DFT results

## orthorhombic Hf3NbTi4Si8 in Pmm2
PET-OMat-S (machine-learned potential) results
highest phonon frequency at q = 0 for the cell used in the calculation: 376.0 cm-1

## hexagonal AlIn2GaO6 in P-6m2, Sn at the In position (Sn(In)), 1 in every 6 substituted
LDA results
remark: doubtful: it includes the strain energy of another functional's geometry
ΔE_sub: 1.26 eV

## monoclinic zinc metastannate in C2/m, (001) face, 6.0 Å thick film
PBE results
computed electronic band gap: 1.78 eV
experiment: ZnSnO3 (phase not stated): band gap = 3.5 eV (1e+20 carriers per cm³)

## rhombohedral ZrBe5 in R32
PBE results
mass density: 3.227 g/cm3
mean NN distance: 2.328 Å
lattice parameter along the a axis: 4.192 Å
c-axis length: 13.82 Å
average bond length from Be to its 12 closest atoms: 2.580 Å
average bond length from Zr to its 12 closest atoms: 2.583 Å
experiment: ZrBe5 (P6/mmm): density = 3.598 g/cm³ (X-ray density)

## monoclinic Ag3In in C2/m, (100) face, 10.1 Å thick film
r2SCAN results
computed electronic band gap: 0.00 eV

## trigonal Hf3WAl2C2 in P3m1, B at the C position (B(C)) (next to 3 Hf and 3 W), 1 in every 8 substituted
PBEsol results
average DOS within approximately ±0.4 eV of the Fermi level: 0.352 states/eV per atom

## monoclinic ordered Sb2Se0.5Te2.5 in C2/m, (010) face, 8.5 Å thick film
PBEsol results
electron affinity χ: 4.17 eV

## La6TiVO12 in P-62m
WC results
volume: 20.1 Å³ per atom

## trigonal HfZr2N3 in P-3m1, (10-10) face, 11.2 Å thick film
PBE results
average DOS within approximately ±0.2 eV of the Fermi level: 0.373 states/eV per atom

## titanium dioxide (anatase), N at the O position (N(O)), doped at 1 in 20, biaxially strained by +2.4% in the (001) plane
BLYP results
computed maximum gap around the Fermi energy: 0.886 eV
computed gap between the highest occupied and lowest unoccupied levels: 0.663 eV
experiment: undoped TiO2 (anatase, I41/amd): band gap = 3.2 eV

## tetragonal NbRu2Al in P4/mmm, (110) face, 4.3 Å thick film
LDA results
computed electronic band gap: 0.00 eV

## tetragonal SrPdCdGa2 in P4/nmm, (110) face, 6.6 Å thick film
PBEsol results
mean NN distance: 2.689 Å
extent of the slab's atomic coordinates along the surface normal: 4.437 Å
minimum distance between any two atoms: 2.464 Å

## orthorhombic strontium hafnate in Pnma, (001) face, 11.5 Å thick film
PBE results
ionisation energy: 5.69 eV

## PtPd in C2/m, (100) surface, 4.6 Å film
PBE results
mean NN distance: 2.756 Å
extent of the slab's atomic coordinates along the surface normal: 2.398 Å
minimum distance between any two atoms: 2.736 Å

## orthorhombic MgCd2ZnS4 in Amm2
PBEsol results
volume: 23.9 Å³ per atom

## polar orthorhombic hafnia in Pca21, (100) face, 10.4 Å thick film
LDA results
remark: doubtful: the cells may differ in a second way, such as a distortion that only some of them made, so their differences needn't come from the stated change
computed lowest direct bandgap: 3.947 eV
experiment: bulk HfO2 (phase not stated): smallest direct gap = 5.9 eV

## Pt2GeSi in P21/m
PBEsol results
enthalpy of formation: -0.62 eV per atom

## WSeTe, neutral Te monovacancy (V(Te)) in a sheet, simulation box of 36 atoms
PBEsol results
remark: doubtful
ionisation energy: 5.32 eV

## hexagonal cesium manganese iodide in P63/mmc, neutral Mn monovacancy (V(Mn)), 30-site supercell, all Δμ = 0 relative to the elemental phases
PBEsol results
remark: doubtful: it includes the strain energy of another functional's geometry
E_f: 1.66 eV

## rhombohedral ordered AlP0.5As0.5 in R3m, (11-20) face, 9.9 Å thick film
PBE results
electron affinity χ: 4.58 eV

## orthorhombic ordered GaP0.4As0.6 in Imm2, (100) face, 7.9 Å thick film
PBEsol results
surface energy σ: 0.76 J m-2

## hexagonal ordered W0.5Mo0.5Te2 in P-6m2, Se at the Te position (Se(Te)) (next to 3 W), 1 in every 16 substituted
rVV10 results
lattice parameter along the a axis: 3.581 Å
c-axis length: 14.21 Å
average distance from the dopant site to its 3 nearest neighbors: 2.591 Å
relative change in volume per atom: -1.120 %

## tetragonal Zn2SiGeAs4 in I-4, Bi at the Ge position (Bi(Ge)), 1 in every 4 substituted
r2SCAN results
lattice parameter along the a axis: 5.680 Å
c-axis length: 11.21 Å
average distance from the dopant site to its 4 nearest neighbors: 2.747 Å
relative change in volume per atom: 2.765 %

## orthorhombic Hg2Zn3SeTe4 in Imm2, (010) face, 8.7 Å thick film
LDA results
mean NN distance: 2.576 Å
extent of the slab's atomic coordinates along the surface normal: 7.294 Å
minimum distance between any two atoms: 2.440 Å